a-WO3 with 4.1 OH/nm² (W native oxide model), reaction O-H* + MoOCl4 → O-MoCl4(OH)*, simulation cell cross-section 1.46 nm² by HSE06-D3(BJ)//r²SCAN+rVV10 (remark: not checked against measurements; one patch of a glass that a learned potential made; other bonds change too) -> energy of the adsorbed products relative to the separated reactants -0.35 eV
TiBr* dissociation to Ti* and Br* on γ-TiAl(110) with Al termination by r²SCAN+rVV10//rev-vdW-DF2 (remark: this method puts whole depositions too far uphill; the energy of spin polarization is rev-vdW-DF2's; the slab's lower magnetic state isn't used) -> Δ_rE for separately adsorbed species 0.97 eV
conversion of adsorbed Ru(C2H5) and adsorbed oxygen into adsorbed Ru(C2H4) and adsorbed OH on Ru(0001) by RPBE//rev-vdW-DF2 (remark: this method puts whole depositions too far uphill) -> Δ_rE for separately adsorbed species 0.85 eV
a-Al2O3 (7.2 OH/nm²), reaction [C2H5O]* + Mo(cht)(CO)3 → [C2H5O]Mo(cht)(CO)2* + CO (Mo(cht)(CO)3 = tricarbonyl(cycloheptatriene)molybdenum) at a full inhibitor layer of ethanol (bound by EtOH + OH* → C2H5O* + H2O; 5.4 per nm²), simulation cell cross-section 1.11 nm² by rev-vdW-DF2//r²SCAN+rVV10 (remark: not checked against measurements; one patch of a glass that a learned potential made; the slab has a lower form) -> energy of the adsorbed products relative to the separated reactants 1.53 eV
a-SiO2 (4.1 OH/nm²), reaction CH3O3S* + H* → MeSO3H at a full inhibitor layer of methanesulfonic acid (bound by MeSO3H + OH* → CH3SO3* + H2O; 3.4 per nm²), simulation cell cross-section 1.45 nm² by r²SCAN+rVV10 (remark: this method missed its lab check on layers' densities and losses; one patch of a glass that a learned potential made; the slab has a lower form) -> ΔE_rxn to the separated products 2.17 eV
decomposition of surface-bound CH2CHCH to surface-bound C2H2 and CH2 on silicon-terminated CoSi2(111) by optB88-vdW//rev-vdW-DF2 (remark: not checked against measurements) -> Δ_rE for separately adsorbed species 0.05 eV
formation of SiH3* and an adsorbed iodine atom from SiH3I* on silicon-terminated C49-type TiSi2(021) (Miller indices for a < c < b) by RPBE//rev-vdW-DF2 (remark: not checked against measurements) -> Δ_rE for separately adsorbed species -1.36 eV
hydroxylated m-ZrO2(-111) with 4.5 bridging OH/nm², reaction C4H12NSi* + H2O → C4H13NOSi + H* at a full inhibitor layer of bis(dimethylamino)dimethylsilane (bound by SiMe2(NMe2)2 + H* → SiC4H12N* + C2H7N; 2.3 per nm²), simulation cell cross-section 1.33 nm² by rev-vdW-DF2//r²SCAN+rVV10 (remark: r2SCAN+rVV10 missed its lab check on layers' densities and losses) -> energy of the adsorbed products relative to the separated reactants 0.12 eV, reaction energy from the separated reactants to the separated products 1.02 eV, E(separated products) − E(separated reactants), with the surface annealed 0.85 eV, desorption energy E_des of the gas-phase product 0.90 eV
clean cobalt (0001) surface, reaction Hf(NMe2)4 → C8H23HfN4* + H* (by C-H scission; Hf(NMe2)4 = tetrakis(dimethylamido)hafnium) at a full inhibitor layer of aniline (bound by aniline → C6H6N* + ½ H2; 2.0 per nm²), less one molecule per cell,, simulation cell cross-section 1.47 nm² by rev-vdW-DF2//r²SCAN+rVV10 (remark: not checked against measurements; no path to this product was searched) -> energy of the adsorbed products relative to the separated reactants -1.39 eV
reaction Al(CH3CH(CH2)CH3)2(hfac)* → Al(CH3CH(CH2)CH3)2* + hfac* on Al-terminated θ-CuAl2(001), hfac: hexafluoroacetylacetonate by rev-vdW-DF2 (remark: this method puts whole depositions too far uphill; the surface itself rearranges) -> Δ_rE for separately adsorbed species 0.18 eV
reaction Mo((CH3)3CN)(N(CH3)2)2* → Mo(N(CH3)2)2* + (CH3)3CN* on Mo(111) by optB88-vdW//rev-vdW-DF2 (remark: this method puts whole depositions too far uphill) -> Δ_rE for separately adsorbed species -0.18 eV
decomposition of adsorbed Al(N(CH3)2)3Cl to adsorbed Al(N(CH3)2)2Cl and adsorbed N(CH3)2 on CoAl(110) terminated by both Al and Co by RPBE//rev-vdW-DF2 (remark: this method puts whole depositions too far uphill) -> Δ_rE for separately adsorbed species -0.99 eV